HfTa2C3 (P-3m1), (10-10) surface, 8.3 Å film
functional: PBEsol
mean distance to the nearest neighbour: 2.082 Å
distance between the film's outermost nuclei: 7.022 Å
shortest distance between two atoms: 1.985 Å

HfTaS2Se2 (Pm), neutral V_S center (next to 1 Hf and 2 Ta), 24-atom simulation cell, with respect to the elemental phases
functional: PET-OMat-S (machine-learned potential)
remark: doubtful: it includes the strain energy of another functional's geometry
defect formation energy: 3.00 eV

HfSi2N4 (R3m)
functional: PBE
remark: doubtful: it includes the strain energy of another functional's geometry
energy of formation: -0.96 eV/atom

RuNi, (100) thin film, ≈8-Å-thick layer, film plane {111} in the underlying cubic frame, outermost Ni exchanged for Rh
functional: LDA
density of states within about 0.2 eV of the Fermi level: 1.424 states/eV per atom

ScSbSe2Te (R3m), free-standing 2D crystal, 2 ML
functional: PBE+D3(BJ)
remark: doubtful
work function: 5.55 eV

Pb3CSe (P3m1), free-standing 2D crystal, layer number N = 1
functional: rev-vdW-DF2
remark: doubtful
work function: 3.69 eV

barium disilicide (BaSi2) (Pnma)
functional: PET-OMat-S+D3(BJ) (machine-learned potential)
energy of formation: -0.35 eV/atom
expt.: formation enthalpy -36.6 kcal/mol (298 K)

ScVSi2S2 (P4mm)
functional: PBE
density of states within about 0.4 eV of the Fermi level: 0.433 states/eV per atom

NiAl7 (P-1), neutral V_Al center (next to 11 Al and 1 Ni), 32-atom host supercell
functional: PBEsol
density of states within about 0.4 eV of the Fermi level: 0.432 states/eV per atom

Pd2InSb (P4/mmm), Al_Sb center, doped with 25% aluminum
functional: PBEsol
lattice constant a: 4.657 Å
lattice constant c: 3.235 Å
mean distance from the doped site to its 8 nearest neighbours: 2.620 Å
change in volume per atom: -3.041 %

Bi2InSbTe6 (Pm), sheet, 1 layer
functional: PBE+D3(BJ)
remark: doubtful
electron affinity: 4.83 eV

Al3In2Ga3N8 (P-4)
functional: PW91
calculated band gap: 1.64 eV